DFT results

r2SCAN + T-matrix and Boltzmann transport predicts that Re on In's site in ZnInGaO4 [R3m] (ordered model, charge +1, 3 unpaired electrons, no free-carrier scattering, 1e20 defects/cm³) (remark: this method missed its lab check on dopants that give free carriers; the defect's scattering is probably a little low; leaves out scattering by the defect's spin or reorientation; the real, disordered material conducts heat much less well) has an average phonon-defect scattering rate at 0.5 THz of 0.0096 ns⁻¹, an average phonon-defect scattering rate at 1 THz of 0.14 ns⁻¹, an average phonon-defect scattering rate at 1.5 THz of 0.69 ns⁻¹, an average phonon-defect scattering rate at 2 THz of 2.0 ns⁻¹, an average phonon-defect scattering rate at 3 THz of 42 ns⁻¹ and an average phonon-defect scattering rate at 4 THz of 23 ns⁻¹.